Calculated properties

| Crystal | Space group | Case | Method | m_e* [m₀] | experiment |
|---|---|---|---|---|---|
| Hg₃PbTe₄ | P-43m | - | HSE06 hybrid DFT | 0.20 | - |
| WMo3S2Te6 | Imm2 | +1% biaxial strain in the (010) plane | r²SCAN+rVV10 | 0.60 | - |
| NaScPb2O6 | R3 | - | GGA-PBEsol | 0.41 | - |
| beta-tridymite silicon dioxide | P6₃/mmc | shear strain of +2.25% between the [11-20] and [0001] directions | HSE06 hybrid DFT | 0.60 | SiO2 (amorphous): electron mass = 0.5 m_e (film, tunnelling effective mass, thermally grown thin oxide, Fowler-Nordheim tunnelling) |